Q: What does DD-PBE0 give for N on O's site in amorphous InGaZnO4 (cooled at 270 K/ps) (remark: a learned potential made the glass; not checked against measurements, and a related check on crystals missed; a single hole may be bound too weakly)?
A: The standard deviation over sites of the effective correlation energy U is 0.55 eV.